At the PBE level, cubic intermetallic TaW (Pm-3m) shows a volume of 17.1 A^3/atom.
At the PBE+D3(BJ) level, 4H-SZn shows a harmonic mean of the directional hole effective masses of 0.392 m_0. Experimentally, SZn (phase not stated) has a hole mass of 0.58 m_e.
According to HSEsol, GeTiO4 (Cmmm) has a calculated band gap Eg of 2.79 eV.
At the PBEsol level, hexagonal C2SiZr (P6_3mc) shows a compression modulus of 166 GPa.
According to PBE, rhombohedral intermetallic Fe3CdSn (R3m) (under biaxial strain of -0.75% in the (0001) plane) has a calculated band gap Eg of 0.00 eV.
At the rVV10 level, trigonal AlAs3B2 (P3m1) (under biaxial strain of +0.8% in the (0001) plane) shows a volume of 18.1 A^3/atom.
At the SevenNet-0 (machine-learned potential) level, monoclinic lanthanum yttrium lutetium oxide La2YLuO6 (Pm) shows a VRH shear modulus G of 35.53 GPa, a polycrystalline Young's modulus (Hill) of 93.10 GPa, a Poisson's ratio (Hill) of 0.310, a longitudinal wave speed cL in a polycrystal of 4.327 km s⁻¹, a transverse sound velocity vt of the polycrystalline aggregate of 2.269 km s⁻¹ and a ΘD (elastic) of 304.1 K.
At the HSE06 level, monoclinic Cl6CsGe2Rb (Pm) (ε = +1.6% along [100], all other strain components zero) shows a calculated band gap Eg of 4.70 eV.
At the PBEsol level, In5GaN5Sb (P3m1) shows a volume of 17.1 A^3/atom.
According to LDA, tetragonal barium calcium tin oxide BaCaSn2O6 (P4/mmm) has a VRH shear modulus G of 91.42 GPa, a polycrystalline Young's modulus (Hill) of 232.4 GPa, a C11 of 319.7 GPa, a C12 of 100.5 GPa, a C13 of 89.48 GPa and a C33 of 326.9 GPa.
At the MACE-MPA-0 (machine-learned potential) level, hexagonal beryllium vanadium nitride BeVN2 (P6_3/mmc) shows a C44 of 70.22 GPa, a Poisson's ratio (Hill) of 0.336, a longitudinal wave speed cL in a polycrystal of 8.776 km s⁻¹, a transverse sound velocity vt of the polycrystalline aggregate of 4.366 km s⁻¹ and a ΘD (elastic) of 742.6 K.
At the PBEsol level, orthorhombic hafnium zirconium vanadium silicide Hf2ZrVSi4 (Pmm2) shows a calculated band gap Eg of 0.00 eV.
According to PET-OMat-S (machine-learned potential), cubic tin aluminum nitride Sn3AlN (Pm-3m) has a lowest optical phonon frequency at Γ (imaginary shown as negative) of -198.1 cm-1.
At the PBEsol level, monoclinic indium gallium aluminum arsenide In2GaAlAs4 (Cm) (keeping the In2GaAlSb4 lattice) shows a ⟨dNN⟩ of 2.681 angstrom and a mean bond length between the As site and its 4 nearest neighbours of 2.743 angstrom.
According to MACE-MPA-0 (machine-learned potential), Ge2ZrTiO6 (Fm-3m) (remark: without LO-TO splitting) has a highest Γ-point phonon frequency of 837 cm-1.
At the PET-OMat-S (machine-learned potential) level, a two-dimensional crystal of AuGaSSe shows a lowest optical phonon frequency at Γ (imaginary shown as negative) of 12.93 cm-1.